Computed values

| Formula | Case | Method | Result |
|---|---|---|---|
| SiMe3Cl adsorbed on hydroxylated monoclinic HfO2(-111), with 2.3 terminal OH, 2.3 bridging OH and 2.3 H2O per nm² | molecularly adsorbed at 0.76 per nm² | r2SCAN+rVV10 | shortest Cl-Hf bond length between adsorbate and surface 3.06 Å; length of the shortest O-H···Cl H-bond, measured from the surface H atom to the acceptor 2.56 Å; largest-magnitude change in Si-Cl bond length on adsorption (signed) 0.042 Å; largest-magnitude change in Si-C bond length on adsorption (signed) -0.012 Å |
| SiBrCl/HfSi(210) adsorption system (Si-terminated surface, crystal axes chosen so that b < c < a) | - | rev-vdW-DF2 | minimum adsorbate–surface Cl–Hf distance 2.66 Å; minimum adsorbate–surface Si–Hf distance 2.57 Å; minimum adsorbate–surface Br–Hf distance 2.79 Å; intramolecular Cl–Si bond length of the adsorbed species 2.27 Å; intramolecular Si–Br bond length of the adsorbed species 2.46 Å |